DFT results

At the r2SCAN+rVV10 level, a (1 0 1)-oriented surface of monoclinic LiMg₂Cd₂AlTe₆ [C2, no. 5] shows an E_vac − E_VBM (semilocal DFT) of 5.84 eV and a semi-local DFT electron affinity (EA) of 3.44 eV. According to r2SCAN+rVV10, a (1 1 0)-oriented surface of orthorhombic Cu₃VTe₂Se₂ [Cmm2, no. 35] (against: TiO2) has an E_vac − E_VBM (semilocal DFT) of 4.33 eV and a semi-local DFT electron affinity (EA) of 3.65 eV. According to r2SCAN+rVV10, a (0 1 0)-oriented surface of orthorhombic GaVI₂Cl [Cmcm, no. 63] (against: Si) has an E_vac − E_VBM (semilocal DFT) of 4.47 eV and a semi-local DFT electron affinity (EA) of 3.02 eV. According to r2SCAN+U+rVV10, a (0 0 1)-oriented surface of monoclinic NiSe₂O₇ [P2₁, no. 4] has an E_vac − E_VBM (semilocal DFT) of 9.06 eV and a semi-local DFT electron affinity (EA) of 5.78 eV.